DFT results

r²SCAN on HSE06 geometries gives O on N's site next to O on N's site in wurtzite AlN (P63mc) (charge +1, spin 1/2, about Cs symmetry, nucleus: O with 4 Al at 1.87 to 2.00 Å, part of the defect, 2.0 Å from the atom with the most spin, mean of 2 alike) (remark: this charge is never the stable one) a CQ(¹⁷O) of -0.60 MHz and a Voronoi spin population of the atom of 0.094 electrons. RPBE predicts that a 3-atom Fe cluster on bare NiSi(010), in the setting Pnma, whose b is the shortest axis (lowest form found, including any reaction with the surface) (remark: the same calculation in r2SCAN+rVV10 missed its lab check; may include a change of the surface itself; it reacts with the surface, and a lower structure may well be missing; the thin slab distorts; the surface is metastable, as it has a lower form) has a binding energy per atom relative to isolated adatoms (positive = bound) of 0.17 eV, a formation energy per metal atom (reference: bulk metal) of -0.13 eV and a binding energy per atom relative to free atoms (positive = bound) of 4.40 eV. HSE06 on r²SCAN geometries gives an O atom (bonded to 1 In, 1 Ga and 2 Zn; 3.00 Å from the defect) at an O vacancy holding two H (charge +2; as one H on metal and a hydroxyl; the missing O was bonded to 1 In, 1 Ga and 1 Zn; nearest metals Zn at 1.9 Å, Ga at 2.1 Å, In at 2.9 Å, Ga at 3.3 Å and Ga at 3.3 Å) in a-InGaZnO (In:Ga:Zn = 1:2:1) (remark: such values missed their lab check; a learned potential made the glass) a C_Q(¹⁷O) of 3.01 MHz. DFT-r2SCAN gives a Ga atom (neighbours O at 1.84, 1.89 and 1.89 Å; H at 1.56 Å; nearest metal Zn at 3.15 Å; 1.56 Å from the defect) at an O vacancy holding two H (charge 0; as two H on metals; the missing O was bonded to 2 Ga and 1 Zn; nearest metals Ga at 2.0 Å, Zn at 2.0 Å, Ga at 2.3 Å, Ga at 3.2 Å and Ga at 3.2 Å) in a-GaZnO (Ga:Zn = 2:1) (remark: not checked against measurements; a learned potential made the glass; with the core hole its sign may differ) a Ga 1s XPS binding energy shift (initial-state approximation) referenced to the mean of all Ga sites in the defect-free film of -0.14 eV and an initial-state gallium 1s core-electron binding energy minus that of the same atom without the defect of 0.08 eV. r²SCAN+rVV10//rev-vdW-DF2 gives the elementary step SiCl(CH3)3* + * → SiCl(CH3)2* + CH3* on Cu(111) (remark: the same calculation in rev-vdW-DF2 missed its lab check; a lower path, on which other bonds change too, may exist; only an estimate, as no saddle converged) an activation barrier relative to the adsorbed reactant of 1.26 eV and a transition-state energy relative to the gas-phase reactant of 0.68 eV. rev-vdW-DF2 gives an ordered monolayer of the amine C12H27N (R-NH2 → RNH2*, R = dodecyl) on bare GaN(10-10) surface (grafting density 3.04 molecules/nm², 1 per simulation cell) (remark: not checked against measurements; protons moved, so the layer isn't quite the equation's product) a per-molecule reaction energy ΔEr (from the uncoated surface and gaseous reactant, ΔEr < 0 favorable) of -2.99 eV and a grafting energy per unit area from the vapour onto the ungrafted surface (negative = favourable) of -9.1 eV/nm². HSE06-D3(BJ)//r²SCAN+rVV10 predicts that the etch step (*Ge)2GeI2 + I(g) → (*Ge)GeI3 + *Ge• (I• breaking the Ge-Ge back bond; once the site has reacted with 1 HI) on Ge(111) whose top-layer Ge atoms each carry one H (cell area 1.25 nm²) (remark: this method missed its lab check on barriers; its electronic state is in doubt; semilocal DFT tends to lower or remove radicals' barriers) has an E(TS) − E(adsorbed state) of 0.54 eV and an activation energy of the reverse reaction of 0.37 eV. RPBE//rev-vdW-DF2 predicts that Cl–H bond cleavage (HCl* → Cl* + H*) on the F-covered (12.1 atoms/nm²) Si termination of tetragonal WSi2(112) (A = 1.24 nm²) (remark: the surface itself rearranges; the layer has a lower arrangement that the search missed; the layer rearranges into a higher form than its reference, and a lower one may exist; the search may have missed a lower arrangement of the layer; may include a further rebuilding of the surface; the saddle is mainly another motion than the bond's breaking) has an activation barrier relative to the adsorbed reactant of 1.23 eV. PBEsol on r²SCAN geometries gives Ca_Si in hexagonal Pd2Si (P-62m) (energetically preferred site among the inequivalent ones) (remark: not checked against measurements) a dissolution energy of Ca with elemental bulk Ca and Si as reference states of 1.35 eV. r²SCAN+rVV10 gives the etch step (*Si)2(*SiCl)Si• + PF5(g) → (*Si)2(*SiCl)SiF + PF4(g) (the dangling bond taking F from PF5) on Si(100)-(2×1), with one Cl on each dimer atom (1.18 nm² cell) a μ⊥(TS) − μ⊥(initial surface) per cell, positive toward the vacuum of 0.03 e Å, a charge q on the reacting Si at the TS geometry by Hirshfeld partitioning of 0.10 e, a charge q on the reacting P at the TS geometry by Hirshfeld partitioning of 0.58 e, a charge q on the reacting F at the TS geometry by Hirshfeld partitioning of -0.13 e and a shift in the out-of-plane dipole per cell relative to the pre-step surface (positive toward vacuum, after reaction and loss of any volatile product) of -0.07 e Å. DFT-HSE06 gives Os_Mg in cubic MgO (Fm-3m) (charge +2, spin 1, about D4h symmetry, nucleus: Os with 6 O at 1.98 to 2.05 Å, part of the defect and with the most spin) (remark: transition-metal guests' couplings missed their lab check; much of the isotropic part may be the PAW potential's error; the PAW potential made test molecules' isotropic parts too large; the orbital term is left out, and may be large; the isotropic part lacks core polarization; in a test radical the isotropic part was over 25% off the all-electron value) a principal value of A(¹⁸⁹Os) with the smallest absolute value of -243 MHz, an intermediate-magnitude principal value of the ¹⁸⁹Os hyperfine tensor of -374 MHz and a ¹⁸⁹Os A-tensor principal component (largest in magnitude) of -374 MHz. optB86b-vdW gives parallel bilayer CaBr2 (CdI2 prototype) in the eclipsed AA stacking AbC AbC (sites labeled bottom to top, uppercase for anions and lowercase for cations) (remark: not checked against measurements) an interlayer shear frequency ωS in the rigid-layer model of 15.2 1/cm and a rigid-layer breathing mode frequency of 29.6 1/cm.